B3LYP-D4/C-PCM predicts that the fourth transition state (TS4) of water attack on the Si-O bond of the SiO₂ model cluster Si(OSiH₃)(OH)₂-OSiH₃ in aqueous solution (4 further explicit waters, in pure water, associative path; at this point: Si-O breaks) has a Si-O distance (bond to the leaving group) of 2.220 Å and a magnitude of the imaginary frequency of 114 cm-1.
PBEsol on HSE06 geometries predicts that the (Ba(Hf)–F(O)) defect complex in m-HfO₂ (charge 0, spin 1/2, on the O site with 3 Hf at a mean 2.08 Å, about C1 symmetry, nucleus: Hf with 7 O at 2.00 to 2.76 Å, 2.76 Å from the atom with the most spin) (remark: this charge is never the stable one; the isotropic part lacks core polarization) has an isotropic ¹⁷⁷Hf hyperfine coupling a of -12.0 MHz and an axial ¹⁷⁷Hf hyperfine coupling b (A∥ = a + 2b) of 0.17 MHz.
ωB97X-D3(BJ) gives the product complex of the gas-phase protolysis Sc(Me-amd)3 + CH3OH → Sc(Me-amd)2(CH3O) + HMe-amd (singlet; HMe-amd: N,N'-dimethylacetamidine, Me-amd: N,N'-dimethylacetamidinate) an entropy at 298 K and 1 bar relative to the separated reactants of -158.9 J/(mol K) and a total Hirshfeld charge on the first reactant's atoms of 0.16 e.
B3LYP-D4/C-PCM gives the second intermediate in the aqueous cleavage of the Si-O bond of SiF3-OSn(OH)3 (a cluster model of a silicate of Sn) by acid hydrolysis with H3O⁺ (3 further explicit waters, etchant at 1 mol/L, associative path; at this point: adduct) a Si-O distance (bond to the leaving group) of 1.807 Å.
TASK on r2SCAN geometries predicts that GaP (F-43m) at a substitutional Ge doping level of 7.7×10²⁰ cm⁻³ (Ga-site dopant fraction x = 3.12%) (periodic dopants in charge state q = 0, undoped lattice parameters from r2SCAN, w/o SOC) (remark: not checked against measurements; its carriers are neither clearly free nor bound) has a magnetic moment per dopant of 0.48 μB, a magnetic moment on Ge of 0.09 μB and a magnetic moment on Ge's neighbors of 0.14 μB.
HSE06-D3(BJ)//r2SCAN+rVV10 gives the ligand transfer F* + Zn(C2H5)2 → C2H5* + ZnF(C2H5), which hands C2H5 to a top Al atom (originally bonded to 5 F) on fivefold-coordinated site on the α-AlF₃ (011̄2) surface (1.92 nm² slab cell) (remark: r2SCAN+rVV10 missed its lab check on barriers; a lower path may exist; the product has a lower form) an overall barrier (largest rise from any state to a later one, desorption included) of 2.93 eV.
r²SCAN gives an O atom (bonded to 3 Ga; 3.88 Å from the defect) at interstitial H (charge -1; as H on metal; nearest metals Zn at 1.8 Å, In at 2.0 Å, Zn at 2.6 Å, Ga at 2.8 Å and Ga at 2.9 Å) in amorphous In-Ga-Zn-O (In:Ga:Zn = 1:3:2) (remark: such values missed their lab check; a learned potential made the glass; usually not the lowest form at this charge) a quadrupole coupling C_Q of ¹⁷O of 4.98 MHz and a field-gradient asymmetry η of 0.46.
DD-PBE0 on HSE06 geometries gives the (N(O)–V(Al)) defect complex in theta-Al₂O₃ (charge 0, spin 1, on the Al site with 4 O at a mean 1.77 Å and the O site with 3 Al at a mean 1.83 Å, about Cs symmetry, nucleus: Al with 6 O at 1.84 to 2.02 Å, 2.64 Å from the atom with the most spin, mean of 2 alike) a quadrupole coupling eQVzz/h of ²⁷Al of 3.70 MHz and a net spin on the atom (in its Voronoi cell) of 0.013 electrons.
r²SCAN predicts that InSb (F-43m) at a substitutional Te doping level of 2.3×10²⁰ cm⁻³ (Sb-site dopant fraction x = 1.56%) (periodic dopant array, charge state q = 0, cell fixed to the undoped r2SCAN+rVV10 lattice, no SOC) (remark: not checked against measurements) has a number of free electrons per dopant of 1.
HISS + one-dimensional multiphonon theory with HSE06 coupling gives a vanadium atom occupying a gallium lattice site in GaSb (overall spin moment 2 μB when the defect charge is 0, 3 μB when it is -1) (remark: other routes probably dominate; such values missed their lab check badly, and real capture can be far faster) a direct multiphonon capture cross-section at 300 K (hole capture at charge -1) of 7.3e-16 cm².
r2SCAN-D4/SMD//B3LYP-D4 predicts that the aqueous cleavage of the Zr-N bond of ZrF3-NH2 (a cluster model of the oxidised surface of a nitride of Zr) by F⁻ (3 further explicit waters, etchant at 1 mol/L, a path on which the metal first binds the new group) (remark: this method missed its lab check; the change with temperature is unreliable; the metal has fewer neighbors than in many solids, so may react far more easily than its film; the metal may hold too few waters; ωB97M-V's barriers on metals are below measured ones) has a log10 of the Eyring rate per bond in s⁻¹ (80 °C, 1 mol/L of etchant) of 6.1.
r2SCAN with a full core hole gives an O atom (neighbours Ga at 1.81 Å (which has 4 O), Zn at 1.92 Å (5 O), Zn at 1.94 Å (4 O)) in amorphous In-Ga-Zn-O (In:Ga:Zn = 1:3:6) (quenched structure 6, no defects, broadening of 1 eV, energy axis shifted so the ZnO peak matches experiment) (remark: such values missed their lab check; a learned potential made the glass) an onset of the O K-edge absorption (where the cross-section reaches 0.25 Mb) of 532.15 eV, a centroid of the O K-edge absorption (over 528 to 548 eV) of 538.73 eV, a peak energy of the O K-edge absorption (1st of 3 peaks) of 534.9 eV, a peak energy of the O K-edge absorption (2nd of 3 peaks) of 536.9 eV and a peak energy of the O K-edge absorption (3rd of 3 peaks) of 542.9 eV.
LDA gives BaTiO₃ in the perovskite structure with 1 Y and 1 F substituting for Ti and O, respectively, per 8 f.u. (most stable configuration found, fully relaxed, P1 symmetry, pseudocubic a ≤ b ≤ c, clamped single-domain values at 0 K) (remark: the same calculation in r2SCAN+rVV10 missed its lab check; the field probably drives it into or near another form; the cell is polar, so this may be a frozen ferroelectric's response) a polarization induced by 1 MV/cm (along a, in the stiffer sense) of 3.88 μC/cm².
r2SCAN molecular dynamics gives the recoil ejection of SiH2 from the surface of HBr-modified Si(100) (5.1 HBr nm⁻² added to the bare p(2×2) buckled-dimer surface) (SiH₂ group with 2 Si–Si bonds to the solid and its Si at 2.05 Å below the outermost atom, launched as a whole with 6.18 eV along the outward normal, 1.18 nm² surface cell, T = 0 K, single trajectory) a force pulling the SiH2 back (at 139.02 fs) of 0.16 eV/Å.
optB86b-vdW on r2SCAN geometries predicts that the point defect Al(Si) in IrSi (Pnma) (rich limits from the elemental reference phases or the onset of spontaneous vacancy formation, neglecting secondary compound phases) (remark: not checked against measurements) has a solution energy (Ir-rich, Al from bulk Al) of -1.12 eV and a solution energy (Si-rich, Al from bulk Al) of 0.17 eV.
rev-vdW-DF2 predicts that SiH₄ adsorbed on Mo(321) with an F precoverage of 10.8 nm⁻² (slab cell with a surface area of 1.11 nm²) (remark: a rough estimate, and no saddle; the path's top lies elsewhere) has an energy to press the molecule through the layer, relative to the gas of 0.33 eV.